Calculations on LaTlSe₂ (No. 194) with r2SCAN+rVV10 yield a density ρ of 6.55 g/cm3, a formation energy ΔEcp relative to the most competing phases of 7 meV/atom and a cohesive energy of the solid of 4.63 eV per atom.

Calculations on Be₄KAs₃ (No. 123) with r2SCAN yield a density ρ of 3.58 g/cm3 and a cohesive energy of the solid of 3.44 eV per atom.

Calculations on BaTl2H2 (P-3m1) with r2SCAN yield a density ρ of 8.06 g/cm3, a formation energy ΔEcp relative to the most competing phases of 82 meV/atom, a cohesive energy of the solid of 2.48 eV per atom and a DOS at the Fermi level of 0.05 per eV per atom.

With r2SCAN, we obtain for ZnYSi (No. 194) a density ρ of 5.17 g/cm3, a formation energy ΔEcp relative to the most competing phases of 8 meV/atom, a cohesive energy of the solid of 4.14 eV per atom and a DOS at the Fermi level of 0.44 per eV per atom.

With r2SCAN+rVV10, we obtain for ScGa2O3(OH)3 (Cm) a density ρ of 4.23 g/cm3, a formation energy ΔEcp relative to the most competing phases of 64 meV/atom and a cohesive energy of the solid of 4.94 eV per atom.

With r2SCAN, we obtain for perovskite PdCaH₃ (No. 221) a density ρ of 4.90 g/cm3, a formation energy ΔEcp relative to the most competing phases of -35 meV/atom, a cohesive energy of the solid of 3.21 eV per atom and a DOS at the Fermi level of 0.12 per eV per atom.

Calculations on orthorhombic TiYO₃ with r2SCAN+U yield a density ρ of 5.28 g/cm3 and a formation energy ΔEcp relative to the most competing phases of -42 meV/atom.

With HSE06, we obtain for Ag2Te (P21/c) a density ρ of 7.44 g/cm3 and a formation energy ΔEcp relative to the most competing phases of 17 meV/atom. Experiment gives it a density of 8.405 g/cm³ (hessite, X-ray density).

With r2SCAN+rVV10, we obtain for Sn₃OS₂ (No. 63) a density ρ of 5.30 g/cm3, a formation energy ΔEcp relative to the most competing phases of 77 meV/atom and a cohesive energy of the solid of 3.99 eV per atom.

Calculations on Li2SrTl (Fm-3m) with PBE yield a density ρ of 5.06 g/cm3, a formation energy ΔEcp relative to the most competing phases of 41 meV/atom, a cohesive energy of the solid of 1.91 eV per atom and a DOS at the Fermi level of 0.85 per eV per atom.

With r2SCAN+rVV10, we obtain for K3Cu3N2 (R-3m) a density ρ of 4.03 g/cm3, a formation energy ΔEcp relative to the most competing phases of 79 meV/atom and a cohesive energy of the solid of 3.11 eV per atom.

Calculations on GaOs₂P (No. 4) (spin-restricted) with r2SCAN yield a density ρ of 14.11 g/cm3 and a cohesive energy of the solid of 5.75 eV per atom.

Calculations on KCaCO₃F (No. 187) with r2SCAN yield a density ρ of 2.64 g/cm3, a formation energy ΔEcp relative to the most competing phases of 0 meV/atom and a cohesive energy of the solid of 5.47 eV per atom.

With r2SCAN, we obtain for BeRh₂H₂ (No. 123) a density ρ of 8.71 g/cm3, a formation energy ΔEcp relative to the most competing phases of 32 meV/atom, a cohesive energy of the solid of 4.09 eV per atom and a DOS at the Fermi level of 0.29 per eV per atom.

With PBE, we obtain for WCrMnAl (F-43m) a density ρ of 9.96 g/cm3, a formation energy ΔEcp relative to the most competing phases of 50 meV/atom, a cohesive energy of the solid of 5.06 eV per atom and a DOS at the Fermi level of 0.83 per eV per atom.

With r2SCAN, we obtain for ZnNi₂Ge (No. 225) a density ρ of 8.99 g/cm3, a formation energy ΔEcp relative to the most competing phases of 48 meV/atom, a cohesive energy of the solid of 3.87 eV per atom and a DOS at the Fermi level of 0.44 per eV per atom.

Calculations on Na₂H₂O (No. 59) with r2SCAN+rVV10 yield a density ρ of 1.83 g/cm3, a formation energy ΔEcp relative to the most competing phases of 43 meV/atom and a cohesive energy of the solid of 2.92 eV per atom.

Calculations on BiPbNa₂ (No. 225) with r2SCAN+rVV10 yield a density ρ of 7.03 g/cm3, a formation energy ΔEcp relative to the most competing phases of 69 meV/atom, a cohesive energy of the solid of 2.25 eV per atom and a DOS at the Fermi level of 0.45 per eV per atom.

Calculations on Zr₂MnLi₂Br₁₂ (No. 162) with r2SCAN+rVV10 yield a density ρ of 4.20 g/cm3, a formation energy ΔEcp relative to the most competing phases of 37 meV/atom and a cohesive energy of the solid of 3.67 eV per atom.

Calculations on Ca2MgTl3 (P-3m1) with PBEsol yield a density ρ of 7.55 g/cm3 and a DOS at the Fermi level of 0.45 per eV per atom.

Calculations on SrLi₄Sb₂ (No. 194) with r2SCAN yield a density ρ of 3.64 g/cm3, a formation energy ΔEcp relative to the most competing phases of 28 meV/atom and a cohesive energy of the solid of 2.77 eV per atom.

With r2SCAN, we obtain for ZnAl (P63/mmc) a density ρ of 5.04 g/cm3, a formation energy ΔEcp relative to the most competing phases of 31 meV/atom, a cohesive energy of the solid of 2.50 eV per atom and a DOS at the Fermi level of 0.32 per eV per atom.

With r2SCAN+rVV10, we obtain for PbAgOBr (No. 129) a density ρ of 6.46 g/cm3, a formation energy ΔEcp relative to the most competing phases of 86 meV/atom and a cohesive energy of the solid of 3.43 eV per atom.

With PBE, we obtain for InSn3Te4 (Pm-3m) a density ρ of 6.27 g/cm3, a formation energy ΔEcp relative to the most competing phases of 22 meV/atom, a cohesive energy of the solid of 2.97 eV per atom and a DOS at the Fermi level of 0.30 per eV per atom.